At the SCAN+rVV10 level, TiNbBi (space group P4/nmm) shows a formation energy of -0.11 eV per atom.
At the RPA@r2SCAN level, CaBePH (space group No. 156) shows a formation energy of -0.87 eV per atom.
According to SevenNet-0 (machine-learned potential), Ti3Ni3PtBi4 (space group No. 8) has a formation energy of -0.35 eV per atom.
According to r2SCAN-L, Hf3TiS4Se4 (space group P-3m1) (remark: doubtful: it includes the strain energy of another functional's geometry) has a formation energy of -1.56 eV per atom.